Co₆Ge₂Si [Amm2, #38]; r²SCAN with spin–orbit coupling; orbital moments (spins along a, Si) -0.003 μB; orbital moments (spins along b, Si) -0.001 μB
CrCo₂Ru [P4/mmm, #123]; r²SCAN; Curie Weiss temperature -394 K; spin wave stiffness 3540 meV Å²; exchange stiffness 45 pJ/m
Ti₃Fe₂Co [P3̄m1, #164]; r²SCAN with spin–orbit coupling; magnetic anisotropy constant 0.0004 MJ/m³; magnetic anisotropy energy 0.0001 meV per magnetic atom
Sr₃CdIrO₆ [R3̄c, #167]; r²SCAN shifted to the HSE06 gap; direct absorption at 589 nm 10 per μm
Nb2IrB2 [Immm], 193Ir Mössbauer spectrum; r²SCAN; quadrupole splitting (Ir) 1.53 mm/s; field gradient Vzz (Ir) 9.79 ×10²¹ V/m²; field gradient's asymmetry (Ir) 0.27
Mg₃Fe₃O₈ [R3̄m, #166]; HSE06; calculated band gap 0.32 eV
L11 PtCu; r²SCAN; width of hyperbolic range 0.00 eV
PuCl₃ [P6₃/m, #176]; r²SCAN and HSE06; strongest infrared line's intensity 378 km/mol; total infrared intensity 704 km/mol; highest polar longitudinal frequency 231 cm-1
Cr₂Fe₅SiB₂ [P4/mbm, #127]; r²SCAN with spin–orbit coupling; orbital moments (spins along c, Cr) 0.003 μB; orbital moments (spins along a, Cr) -0.005 μB
La₆CoIr₂ [P2₁/c, #14]; r²SCAN; field gradient Vzz (Ir) -23.2 ×10²¹ V/m²; field gradient's asymmetry (Ir) 0.03
rhombohedral perovskite LaAlO₃, Hf_{Al}–N_{O} pair; PBE0 (remark: Hf_Al–N_O(+5) is lower with its parts further apart; Hf_Al–N_O(+5) may not be converged; Hf_Al–N_O(+4) has rearranged away from the named sites; Hf_Al–N_O(+4) may not be converged); transition level above valence band (+5/+4) 0.61 eV
MgSn₂O₃ [Pnma, #62], point defect Sn_{Mg}; r²SCAN with HSE06 band edges; transition level below conduction band (0/-2) 0.01 eV
Cr2Mn2Fe2GeSi [P-4m2]; r²SCAN with spin–orbit coupling; magnetic anisotropy constant 0.50 MJ/m³; magnetic anisotropy energy 0.054 meV per magnetic atom; magnetic anisotropy field 2.1 T; magnetic hardness parameter 1.31; bound on the energy product 73 kJ/m³
Cd₃Al₂Si₃O₁₂ garnet, at 600 K; r²SCAN; lattice thermal conductivity in 100 nm grains 2.7 W/(m K); isochoric heat capacity 3.56 MJ/(m³ K); heat capacity weighted anharmonic linewidth percent of frequency 3.5; cubic forces at classical thermal displacements percent of harmonic 18
CsBeF₃ [Pnma, #62], positive charge carriers (holes); HSE06 with spin–orbit coupling (remark: The holes are so heavy that they may hop rather than move in bands, which the calculation assumes); Seebeck coefficient at 900 K (doping 1e+18 per cm³) 881 μV/K; Seebeck coefficient at 900 K (doping 1e+19 per cm³) 682 μV/K; Seebeck coefficient at 900 K (doping 1e+20 per cm³) 484 μV/K; Seebeck coefficient at 900 K (doping 1e+21 per cm³) 286 μV/K
wurtzite ZnO, on the r2SCAN structure; G0W0 and the Wannier-Mott model, for the lowest exciton, which may be dark or indirect (remark: with the binding by the Wannier–Mott model); calculated optical gap 3.04 eV; vs expt.: band gap = 3.35 eV (300 K)
K3Na2BiF9 [P-3m1]; r²SCAN; volume 17.0 Å³/atom
L10 CuAu; r²SCAN; field gradient Vzz (Au) 6.28 ×10²¹ V/m²; field gradient's asymmetry (Au) 0.00
ScTi₂Mn₉ [R3̄m, #166]; r²SCAN with spin–orbit coupling; orbital moments (spins along c, Sc) -0.007 μB; orbital moments (spins along c, Ti) -0.011 μB; orbital moments (spins along a, Sc) -0.005 μB; orbital moments (spins along a, Ti) -0.017 μB
KPtIO₆ [P312, #149]; r²SCAN; rms displacement at 298 K (O, c) 0.107 Å; rms displacement at 298 K (O, perpendicular to c) 0.088 Å
HfTaCr [Imma, #74]; r²SCAN with spin–orbit coupling; magnetic anisotropy constant 12.8 MJ/m³; magnetic anisotropy energy 4.3 meV per magnetic atom
SrMgGe [Pnma], N on Ge's site; HSE06; transition level above valence band (+1/0) 0.17 eV; transition level below conduction band (+1/0) 0.23 eV
Y₂MnNi₉ [P4/mmm, #123]; r²SCAN with spin–orbit coupling; magnetic anisotropy constant 0.0013 MJ/m³; magnetic anisotropy energy 0.0002 meV per magnetic atom
CsRbIn₂Pb₂ [P4mm, #99]; r²SCAN; states at Fermi level with spin-orbit coupling 0.11 per eV per atom
HfFe₃Co₈Ga₄ [R3̄m, #166]; r²SCAN with spin–orbit coupling; orbital moments (spins along c, Hf) 0.001 μB
CaN [C2/m, #12], at 600 K; r²SCAN; heat capacity weighted anharmonic linewidth percent of frequency 3.8
spinel ZnFe₂O₄; AM05; lattice constant a 8.070 Å; vs expt.: a = 8.422 Å (zinc ferrite)
Sr2AuSb2 [C2/m]; r²SCAN+rVV10; field gradient Vzz (Au) 39.1 ×10²¹ V/m²; field gradient's asymmetry (Au) 0.19; quadrupole coupling size (Au) 517 MHz; highest NQR line (Au) 260 MHz
LiB₆C [Amm2, #38], positive charge carriers (holes); HSE06 with spin–orbit coupling; Seebeck coefficient at 600 K (doping 1e+18 per cm³) 505 μV/K; Seebeck coefficient at 600 K (doping 1e+19 per cm³) 311 μV/K; Seebeck coefficient at 600 K (doping 1e+20 per cm³) 157 μV/K; Seebeck coefficient at 600 K (doping 1e+21 per cm³) 116 μV/K
CaPd₂Ga [R3̄m, #166]; r²SCAN; daylight through a 10 nm film 42 %
La₃Mg₃AuTl₂ [P6̄2m, #189], 197Au Mössbauer spectroscopy; r²SCAN; quadrupole splitting (Au) -0.74 mm/s; field gradient Vzz (Au) -6.97 ×10²¹ V/m²; field gradient's asymmetry (Au) 0.00
RbPbPS₄ [P2₁2₁2₁, #19], at 300 K; r²SCAN+rVV10; lattice thermal conductivity 0.41 W/(m K); isotopically pure lattice thermal conductivity 0.41 W/(m K); lattice thermal conductivity in 100 nm grains 0.38 W/(m K); lattice thermal diffusivity 0.29 mm²/s; isochoric heat capacity 1.39 MJ/(m³ K); heat capacity weighted anharmonic linewidth percent of frequency 7.0